| formula | space group | method | computed energy band gap [eV] |
|---|---|---|---|
| BaSrPb | Pnma, no. 62 | r²SCAN+rVV10 | 0.28 |
| MgThSnBr8 | I-4, no. 82 | HSE06 | 3.96 |